When Th$_3$S$_3$H$_3$IBr$_2$ (Cm) is calculated with r2SCAN+rVV10 (remark: doubtful), the average electron effective mass is 1.38 m_e.
We ran LDA on Al$_2$BP$_2$As (I$\bar{4}$m2) and found that its average electron effective mass is 0.31 m_e.
When ordered CsLiS$_{0.5}$Se$_{0.5}$ (P4mm) is calculated with HSE (remark: doubtful), the average electron effective mass is 0.64 m_e.
We ran LDA on MgB$_2$GeO$_6$ (R$\bar{3}$) and found that its average electron effective mass is 1.02 m_e.
We ran GGA-PBEsol on GeHfO$_3$ (R3m) and found that its average electron effective mass is 0.63 m_e.
We ran GGA-PBEsol on Li$_3$Fr$_2$I$_4$Br (C2/m) and found that its average electron effective mass is 0.29 m_e.
When Ga$_3$Tl$_3$SeS$_2$Te$_3$ (P1) is calculated with LDA (remark: doubtful: the gap is so narrow that the bands may be inverted), the average electron effective mass is 0.26 m_e.
We ran mBEEF on PbSi$_5$C$_6$ (P31m) and found that its average electron effective mass is 0.76 m_e.
When CsGeP (P3m1) is calculated with vdW-DF3-opt1, the average electron effective mass is 0.28 m_e.
When Ra3BaO4 (Cmmm) is calculated with optPBE-vdW (remark: doubtful), the average electron effective mass is 0.52 m_e.
We ran rSCAN on ScInN2 (R3m) and found that its average electron effective mass is 0.22 m_e.
When Cu3TaSe3Te (R3m) is calculated with TM, the average electron effective mass is 1.06 m_e.